AlP region 1.05 µm thick with a doping level of 1 × 10¹⁵ cm⁻³ / PBEsol / energy above the binaries: 0.0 meV per atom
Al3InP4 region 0.6 µm thick with a doping level of 1 × 10¹⁵ cm⁻³ / PBEsol / energy above the binaries: 8.6 meV per atom
strained Ga2AsSb with ε = +2% / PBEsol / energy above the binaries: 31.5 meV per atom
3C-AlN voltage-blocking layer 30 µm thick with a dopant concentration of 2·10¹⁵ cm⁻³ / PBEsol / energy above the binaries: 22.7 meV per atom
2H-AlGaN2 film 5 microns thick doped at 2.3 x 10^16 cm^-3 / PBEsol / energy above the binaries: 7.9 meV per atom
Al3GaAs4 region 1 µm thick with a doping level of 1 × 10¹⁵ cm⁻³ / PBEsol / energy above the binaries: 3.2 meV per atom
simulated GaInSb2 / PBEsol / energy above the binaries: 15.6 meV per atom
3C-SiC voltage-blocking layer 20 µm thick with a dopant concentration of 4·10¹⁵ cm⁻³ / PBEsol / energy above the binaries: 0.0 meV per atom
20 µm thick 2H-Al2AsP layer with a doping concentration of 4 × 10¹⁵ cm⁻³ / PBEsol / energy above the binaries: 10.5 meV per atom
0.9 µm of Ga2AsP, doped to 1e15 cm⁻³ / PBEsol / energy above the binaries: 8.4 meV per atom
strained InAs with ε = +1% / PBEsol / energy above the binaries: 0.0 meV per atom
strained Ga3InAs4 with ε = +2% / PBEsol / energy above the binaries: 17.3 meV per atom
Al3GaAsSb3 region 1.5 µm thick with a doping level of 1 × 10¹⁵ cm⁻³ / PBEsol / energy above the binaries: 33.8 meV per atom
3C-BP voltage-blocking layer 10 µm thick with a dopant concentration of 7·10¹⁵ cm⁻³ / PBEsol / energy above the binaries: 0.0 meV per atom
strained GaSb with ε = −1.2% / PBEsol / energy above the binaries: 0.0 meV per atom
GaAs region 0.5 µm thick with a doping level of 1 × 10¹⁵ cm⁻³ / PBEsol / energy above the binaries: 0.0 meV per atom
strained GaIn3As4 with ε = −1% / PBEsol / energy above the binaries: 13.2 meV per atom
2H-AlGa3N4 film 20 microns thick doped at 2.4 x 10^16 cm^-3 / PBEsol / energy above the binaries: 4.1 meV per atom
GaInAs2 at −2% strain / PBEsol / energy above the binaries: 20.0 meV per atom
strained In4As3Sb with ε = −2% / PBEsol / energy above the binaries: 17.6 meV per atom
GaIn3Sb4 at −0.8% strain / PBEsol / energy above the binaries: 10.3 meV per atom
simulated InSb / PBEsol / energy above the binaries: 0.0 meV per atom
7 µm thick 2H-Al2GaInN4 layer with a doping concentration of 2 × 10¹⁵ cm⁻³ / PBEsol / energy above the binaries: 67.5 meV per atom
1.15 µm of AlIn3P4, doped to 1e15 cm⁻³ / PBEsol / energy above the binaries: 7.5 meV per atom